Crystal & System & Theory & Remark & Fermi energy relative to the Si VBM at which charge states +1 and 0 are equally stable [eV] \\
\hline
oxygen vacancy near the SiO₂/Si(111) interface & distance to interface 2 = 2.5 Å, in a-SiO₂, Si coordination number 2 & HISS & one site in one model; one charge is only metastable; a lower state of another sort isn't counted; the same calculation in HSE06 missed its lab check & -2.48 \\